| crystal | space group | functional | remark | energy of mixing from CsAgCl2 and CsLiCl2 in the P4/nmm structure [meV/atom] |
|---|---|---|---|---|
| Cs2LiAgCl4 | P4mm | DFT-PBEsol | doubtful: the cell and its end members may not have kept one structure | 3.687 |